First-principles data

In4AsSb3(010) surface [C2/m], 8.3 Å thin film; r2SCAN meta-GGA; surface energy γ: 0.44 J/m^2
Sc3CoZn2(110) surface [P4/mmm], 6.8 Å thin film; HSE06 hybrid DFT (remark: doubtful: it includes the strain energy of another functional's geometry); surface energy γ: 1.58 J/m^2
NaIO3 [Pnma], (100) surface, 6.4 Å film; HSE06 hybrid DFT; surface energy γ: 0.27 J/m^2
Sc3RhCo2 [P4/mmm], (101) surface, 11.8 Å film; vdW-DF (remark: doubtful: it includes the strain energy of another functional's geometry); surface energy γ: 2.14 J/m^2
AgInBi(001) surface [Immm], 17.6 Å thin film; r2SCAN+SOC (remark: doubtful: it includes the strain energy of another functional's geometry); surface energy γ: 0.52 J/m^2
Ba4Rh2AuZn [P-6m2], (11-20) surface, 4.5 Å film; r2SCAN meta-GGA; surface energy γ: 0.49 J/m^2
TiMoCu(100) surface [P4/nmm], 4.7 Å thin film; HSE06 hybrid DFT (remark: doubtful: it includes the strain energy of another functional's geometry); surface energy γ: 2.62 J/m^2
HfRh6Al5(010) surface [Cmmm], 12.6 Å thin film; r2SCAN meta-GGA; surface energy γ: 1.90 J/m^2
SnSe3 [P21/m], (100) surface, 5.6 Å film; DFT (PBEsol); surface energy γ: 0.14 J/m^2
MgTi4N5(010) surface [Immm], 4.2 Å thin film; PET-MAD-S 1.6 (machine-learned potential); surface energy γ: 1.45 J/m^2
Ag2Al(100) surface [P4/nmm], 7.1 Å thin film; HSE06 hybrid DFT (remark: doubtful: it includes the strain energy of another functional's geometry); surface energy γ: 0.91 J/m^2
Ta2VO6(11-20) surface [P-31m], 10.3 Å thin film; PET-OMat-S (machine-learned potential); surface energy γ: 1.22 J/m^2
Nb3Ag2(110) surface [I4/mmm], 9.5 Å thin film; r2SCAN meta-GGA; surface energy γ: 1.77 J/m^2
Au3GaSn [P21/m], (010) surface, 6.3 Å film; HSE06 hybrid DFT (remark: doubtful: it includes the strain energy of another functional's geometry); surface energy γ: 0.70 J/m^2
Pt5Ag6 [C2/m], (001) surface, 13.3 Å film; r2SCAN meta-GGA; surface energy γ: 1.32 J/m^2
TaWMo4Al2 [R-3m], (11-20) surface, 11.1 Å film; r2SCAN+SOC (remark: doubtful: it includes the strain energy of another functional's geometry); surface energy γ: 2.45 J/m^2